According to r²SCAN, magnesium mercury sulfide (Mg4HgS5) [I4/m] has a calculated density of 4.12 g/cm³, an E_compound − E_competing phases of 70 meV per atom and a cohesive energy (E_coh) of 3.53 eV atom⁻¹.
According to r²SCAN, a (10-10)-oriented surface of LiHo3GeS7 [P63] (remark: 4f levels left out) has an ionisation energy of 5.36 eV.
According to r²SCAN, a (01-12)-oriented surface of barium iridium oxide (Ba4Ir2O9) [P-3m1] has an electron work function of 3.38 eV.
At the DFT (HSE06) level, Ge2VO6 [C2/c] shows a HSE06 band gap before the G0W0 quasiparticle correction of 2.85 eV.
According to r²SCAN, ZrCo2Si2 [I4/mmm] has a V/N of 13.3 Å^3/atom.
According to AFQMC on cohesion (against r2SCAN), CaAl2Sb2O7 [R32] has an AFQMC correction to the cohesive energy of -0.03 eV atom⁻¹.
At the PBEsol+DMFT at 600 K with a fixed double counting, paramagnetic level, titanium arsenide (Ti5As3) [P63/mcm] shows a PM-state E_gap (DMFT) of 0.0 eV, an effective mass enhancement from dynamical mean-field theory of 1.30, a Sommerfeld constant per formula unit calculated within DMFT of 32.1 mJ/(mol K²), a maximum instantaneous local moment along a single axis (DMFT) of 1.66 Bohr magnetons and a largest long-lived local moment along one axis in paramagnetic DMFT of 0.30 Bohr magnetons.
According to r²SCAN, rock-salt YS has a calculated density of 4.76 g/cm³, a cohesive energy (E_coh) of 5.80 eV atom⁻¹ and a N(E_F) of 0.448 per eV per atom. Measurements on YS (Fm-3m) find a density of 4.92 g/cm³ (cubic).